DFT results

Formula & Symmetry & Theory & Electric field gradient V$_{zz}$ at Nb [×10²¹ V/m²] & Asymmetry parameter of the electric field gradient at Nb & Nb quadrupolar coupling constant C$_Q$ (absolute value) [MHz] & Highest ν$_{NQR}$(Nb) [MHz] & Electric field gradient V$_{zz}$ at In [×10²¹ V/m²] & Asymmetry parameter of the electric field gradient at In \\
\hline
intermetallic Nb$_2$Ir$_2$In & P4/mbm, No. 127 & DFT-r2SCAN & 14.2 & 0.07 & 110 & 18.3 & 1.81 & 0.00 \\